A sodium dopant on an aluminum site in alpha-Al₂O₃ (lowest-energy configuration for each charge state) was studied in r²SCAN (remark: the supercell may bias an open shell's anisotropy; not checked against measurements), where its lowest eigenvalue of the elastic dipole tensor in charge state 0 (positive for lattice expansion) equals 12.3 eV, its middle principal value of the elastic dipole tensor Pij at q = 0 (positive = expands the crystal) equals 14.1 eV and its largest eigenvalue of the defect force-dipole tensor at charge 0 (positive when the defect expands the lattice) equals 15.8 eV.
Within DD-r²SCAN, a hafnium dopant on a magnesium site in MgO (lowest-energy configuration for each charge state) (remark: the supercell may bias an open shell's anisotropy; not checked against measurements) is found to have a lowest of the three principal elastic dipole components, charge +1, Fermi level pinned to the VBM (positive = lattice dilation) of 7.7 eV, a middle principal elastic dipole moment at charge +1, Fermi level at VBM (sign convention: positive expands the crystal) of 10.9 eV and a largest principal value of the elastic dipole tensor in charge state +1 with the Fermi level at the VBM (positive for lattice expansion) of 10.9 eV.
A palladium dopant on a silicon site in 4H-SiC (lowest-energy configuration for each charge state) was studied in r²SCAN (remark: not checked against measurements), where its lowest eigenvalue of the elastic dipole tensor in charge state 0 (positive for lattice expansion) equals 4.0 eV, its middle principal value of the elastic dipole tensor Pij at q = 0 (positive = expands the crystal) equals 11.5 eV and its largest eigenvalue of the defect force-dipole tensor at charge 0 (positive when the defect expands the lattice) equals 12.0 eV.
A lattice vacancy complexed with silicon at a substitutional site in alpha-Ti (space group P6₃/mmc, #194) (lowest-energy structure on the migration pathway) was studied in PBEsol (remark: a rival form or path lies close; this method missed its lab check), where its lowest principal value of the force dipole tensor (positive when it dilates the crystal) equals -12.6 eV, its P2, elastic dipole tensor eigenvalue with P1 ≤ P2 ≤ P3 (positive for expansion) equals -10.4 eV and its largest principal value of the elastic dipole tensor (positive for lattice expansion) equals -7.2 eV.
Interstitial Br in zinc-blende SiGe (space group F-43m) (an ordered alloy, in the lowest form on its migration path) was studied in r²SCAN (remark: a rival form or path lies close; not checked against measurements), where its lowest of the three principal elastic dipole components, charge -1, Fermi level pinned to the VBM (positive = lattice dilation) equals 5.3 eV, its middle principal elastic dipole moment at charge -1, Fermi level at VBM (sign convention: positive expands the crystal) equals 8.8 eV and its largest principal value of the elastic dipole tensor in charge state -1 with the Fermi level at the VBM (positive for lattice expansion) equals 24.5 eV.
Rhenium at a substitutional site in C (space group Fd3̄m, #227) (lowest-energy configuration for each charge state) was studied in r²SCAN, where its lowest eigenvalue of the elastic dipole tensor in charge state 0 (positive for lattice expansion) equals 39.4 eV, its middle principal value of the elastic dipole tensor Pij at q = 0 (positive = expands the crystal) equals 39.4 eV and its largest eigenvalue of the defect force-dipole tensor at charge 0 (positive when the defect expands the lattice) equals 46.0 eV.
Within HSE06, a missing oxygen atom complexed with a missing germanium atom in argutite (GeO₂) (lowest-energy configuration for each charge state) (remark: the supercell may bias an open shell's anisotropy; not checked against measurements) is found to have a lowest of the three principal elastic dipole components, charge -1, Fermi level pinned to the VBM (positive = lattice dilation) of -0.9 eV, a middle principal elastic dipole moment at charge -1, Fermi level at VBM (sign convention: positive expands the crystal) of 4.3 eV and a largest principal value of the elastic dipole tensor in charge state -1 with the Fermi level at the VBM (positive for lattice expansion) of 18.7 eV.
Within DD-r²SCAN, a niobium dopant on a gallium site in β-Ga₂O₃ (space group C2/m, #12) (lowest-energy configuration for each charge state) (remark: the supercell may bias an open shell's anisotropy; not checked against measurements) is found to have a lowest of the three principal elastic dipole components, charge +1, Fermi level pinned to the VBM (positive = lattice dilation) of 6.1 eV, a middle principal elastic dipole moment at charge +1, Fermi level at VBM (sign convention: positive expands the crystal) of 8.1 eV and a largest principal value of the elastic dipole tensor in charge state +1 with the Fermi level at the VBM (positive for lattice expansion) of 10.5 eV.
Within DD-r²SCAN, the oxygen self-interstitial complexed with an aluminum dopant on a zinc site in InGaZnO₄ (space group P2/m, #10) (ordered cation distribution, stable (not metastable) configuration for each charge state) (remark: not checked against measurements) is found to have a lowest of the three principal elastic dipole components, charge +1, Fermi level pinned to the VBM (positive = lattice dilation) of 5.8 eV, a middle principal elastic dipole moment at charge +1, Fermi level at VBM (sign convention: positive expands the crystal) of 7.6 eV and a largest principal value of the elastic dipole tensor in charge state +1 with the Fermi level at the VBM (positive for lattice expansion) of 16.1 eV.
A lanthanum dopant on a zirconium site in baddeleyite (ZrO₂) (lowest-energy configuration for each charge state) was studied in DD-r²SCAN (remark: not checked against measurements), where its lowest of the three principal elastic dipole components, charge -1, Fermi level pinned to the VBM (positive = lattice dilation) equals 11.8 eV, its middle principal elastic dipole moment at charge -1, Fermi level at VBM (sign convention: positive expands the crystal) equals 19.3 eV and its largest principal value of the elastic dipole tensor in charge state -1 with the Fermi level at the VBM (positive for lattice expansion) equals 24.5 eV.
A silver dopant on a hafnium site in ordered Hf₀.₅Zr₀.₅O₂ (space group Pc, #7) (chemically ordered alloy, most stable configuration at every charge state) was studied in r²SCAN (remark: not checked against measurements), where its lowest of the three principal elastic dipole components, charge -3, Fermi level pinned to the VBM (positive = lattice dilation) equals 10.0 eV, its middle principal elastic dipole moment at charge -3, Fermi level at VBM (sign convention: positive expands the crystal) equals 19.8 eV and its largest principal value of the elastic dipole tensor in charge state -3 with the Fermi level at the VBM (positive for lattice expansion) equals 22.3 eV.
Within r²SCAN, a lithium dopant on a gallium site complexed with a fluorine dopant on a nitrogen site in GaN (lowest-energy configuration for each charge state) (remark: not checked against measurements) is found to have a lowest eigenvalue of the elastic dipole tensor in charge state 0 (positive for lattice expansion) of 4.0 eV, a middle principal value of the elastic dipole tensor Pij at q = 0 (positive = expands the crystal) of 4.8 eV and a largest eigenvalue of the defect force-dipole tensor at charge 0 (positive when the defect expands the lattice) of 5.1 eV.
Within r²SCAN, a missing oxygen atom complexed with a silicon dopant on a hafnium site in monoclinic HfO₂ (space group P2₁/c, #14) (lowest-energy configuration for each charge state) (remark: not checked against measurements) is found to have a lowest of the three principal elastic dipole components, charge +2, Fermi level pinned to the VBM (positive = lattice dilation) of -15.8 eV, a middle principal elastic dipole moment at charge +2, Fermi level at VBM (sign convention: positive expands the crystal) of -5.7 eV and a largest principal value of the elastic dipole tensor in charge state +2 with the Fermi level at the VBM (positive for lattice expansion) of 10.9 eV.
Within DD-r²SCAN, hydrogen at an interstitial site complexed with fluorine at an interstitial site in Si (lowest-energy configuration for each charge state) is found to have a lowest eigenvalue of the elastic dipole tensor in charge state 0 (positive for lattice expansion) of 5.6 eV, a middle principal value of the elastic dipole tensor Pij at q = 0 (positive = expands the crystal) of 5.6 eV and a largest eigenvalue of the defect force-dipole tensor at charge 0 (positive when the defect expands the lattice) of 17.0 eV.
Within r²SCAN, indium at an interstitial site in cassiterite (SnO₂) (lowest-energy structure on the migration pathway) (remark: a rival form or path lies close; not checked against measurements) is found to have a lowest of the three principal elastic dipole components, charge +3, Fermi level pinned to the VBM (positive = lattice dilation) of 12.8 eV, a middle principal elastic dipole moment at charge +3, Fermi level at VBM (sign convention: positive expands the crystal) of 19.7 eV and a largest principal value of the elastic dipole tensor in charge state +3 with the Fermi level at the VBM (positive for lattice expansion) of 28.1 eV.
Within r²SCAN, hydrogen at an interstitial site complexed with a missing nitrogen atom in β-Si₃N₄ (lowest-energy configuration for each charge state) (remark: not checked against measurements) is found to have a lowest of the three principal elastic dipole components, charge +2, Fermi level pinned to the VBM (positive = lattice dilation) of -0.6 eV, a middle principal elastic dipole moment at charge +2, Fermi level at VBM (sign convention: positive expands the crystal) of 5.7 eV and a largest principal value of the elastic dipole tensor in charge state +2 with the Fermi level at the VBM (positive for lattice expansion) of 9.4 eV.
A phosphorus dopant on a nitrogen site in AlN (lowest-energy configuration for each charge state) was studied in DD-r²SCAN (remark: not checked against measurements), where its lowest eigenvalue of the elastic dipole tensor in charge state 0 (positive for lattice expansion) equals 20.3 eV, its middle principal value of the elastic dipole tensor Pij at q = 0 (positive = expands the crystal) equals 21.3 eV and its largest eigenvalue of the defect force-dipole tensor at charge 0 (positive when the defect expands the lattice) equals 21.3 eV.
A cobalt dopant on an aluminum site in L12 Al₃Sc (space group Pm3̄m, #221) was studied in r²SCAN (remark: not checked against measurements), where its lowest principal value of the force dipole tensor (positive when it dilates the crystal) equals -3.2 eV, its P2, elastic dipole tensor eigenvalue with P1 ≤ P2 ≤ P3 (positive for expansion) equals -3.2 eV and its largest principal value of the elastic dipole tensor (positive for lattice expansion) equals -2.6 eV.
Within HSE06, chlorine at an interstitial site in cubic Y₂O₃ (lowest-energy structure on the migration pathway) (remark: a rival form or path lies close; not checked against measurements) is found to have a lowest of the three principal elastic dipole components, charge -1, Fermi level pinned to the VBM (positive = lattice dilation) of 9.0 eV, a middle principal elastic dipole moment at charge -1, Fermi level at VBM (sign convention: positive expands the crystal) of 16.6 eV and a largest principal value of the elastic dipole tensor in charge state -1 with the Fermi level at the VBM (positive for lattice expansion) of 27.0 eV.
Within HSE06, a lanthanum dopant on a hafnium site in zircon-type HfSiO₄ (lowest-energy configuration for each charge state) (remark: the supercell may bias an open shell's anisotropy; not checked against measurements) is found to have a lowest eigenvalue of the elastic dipole tensor in charge state 0 (positive for lattice expansion) of 23.7 eV, a middle principal value of the elastic dipole tensor Pij at q = 0 (positive = expands the crystal) of 27.2 eV and a largest eigenvalue of the defect force-dipole tensor at charge 0 (positive when the defect expands the lattice) of 31.4 eV.
Within HSE06, the zinc self-interstitial in ZnO (lowest-energy configuration for each charge state) (remark: not checked against measurements) is found to have a lowest of the three principal elastic dipole components, charge +2, Fermi level pinned to the VBM (positive = lattice dilation) of 9.8 eV, a middle principal elastic dipole moment at charge +2, Fermi level at VBM (sign convention: positive expands the crystal) of 14.2 eV and a largest principal value of the elastic dipole tensor in charge state +2 with the Fermi level at the VBM (positive for lattice expansion) of 14.2 eV.
A lattice vacancy complexed with chromium at a substitutional site in Ru (lowest-energy structure on the migration pathway) was studied in r²SCAN (remark: a rival form or path lies close; the same calculation in PBEsol missed its lab check), where its lowest principal value of the force dipole tensor (positive when it dilates the crystal) equals -10.7 eV, its P2, elastic dipole tensor eigenvalue with P1 ≤ P2 ≤ P3 (positive for expansion) equals -10.5 eV and its largest principal value of the elastic dipole tensor (positive for lattice expansion) equals -10.4 eV.
Within DD-r²SCAN, a nickel dopant on an indium site in bixbyite In₂O₃ (space group Ia3̄, #206) (lowest-energy configuration for each charge state) (remark: the supercell may bias an open shell's anisotropy; not checked against measurements) is found to have a lowest of the three principal elastic dipole components, charge -1, Fermi level pinned to the VBM (positive = lattice dilation) of -5.7 eV, a middle principal elastic dipole moment at charge -1, Fermi level at VBM (sign convention: positive expands the crystal) of -5.7 eV and a largest principal value of the elastic dipole tensor in charge state -1 with the Fermi level at the VBM (positive for lattice expansion) of -4.8 eV.
Within HSE06, As on Si's site next to interstitial F in α-quartz SiO2 (space group P3221) (in its lowest form at each charge) (remark: the supercell may bias an open shell's anisotropy; not checked against measurements) is found to have a lowest of the three principal elastic dipole components, charge +1, Fermi level pinned to the VBM (positive = lattice dilation) of -1.6 eV, a middle principal elastic dipole moment at charge +1, Fermi level at VBM (sign convention: positive expands the crystal) of 1.3 eV and a largest principal value of the elastic dipole tensor in charge state +1 with the Fermi level at the VBM (positive for lattice expansion) of 2.6 eV.